{"formula": "C4H8Li2N8O10", "sg": "P-1", "xc": "r2SCAN+rVV10", "electron density of states mass [m_e]": 9.6, "effective density of conduction states at 300 K [per cm³]": 7.4e+20, "distance to the next conduction band [eV]": 0.35, "hole mass [m_e]": 7.5, "hole density of states mass [m_e]": 5.9, "effective density of valence states at 300 K [per cm³]": 3.6e+20}